First-principles data

According to DFT-r2SCAN, the F-O pair (F off-centre on a vacant Ru site and interstitial O) in Ru (P63/mmc) (96-site supercell) (remark: not checked against measurements; may include binding to the vacancy beside F; the interaction reaches far, so further shells and periodic images may matter; only an order of magnitude, with no vibrational entropy) has a log10 of the equilibrium pairing constant (the pairs' concentration over the product of the lone atoms', all per host atom, in dilute solution at 100 °C) of 28.8 and a log10 of the equilibrium pairing constant (the pairs' concentration over the product of the lone atoms', all per host atom, in dilute solution at 400 °C) of 15.8.

According to RPBE on rescaled r2SCAN geometries, the Ti_Mo–F_Mo pair (with F off-center) in molybdenum (Im-3m, no. 229) (supercell size: 108 sites) (remark: not checked against measurements; may include binding to the vacancy beside F; only an order of magnitude, with no vibrational entropy) has a log10 of the equilibrium pairing constant (the pairs' concentration over the product of the lone atoms', all per host atom, in dilute solution at 100 °C) of 5.6 and a log10 of the equilibrium pairing constant (the pairs' concentration over the product of the lone atoms', all per host atom, in dilute solution at 400 °C) of 3.4.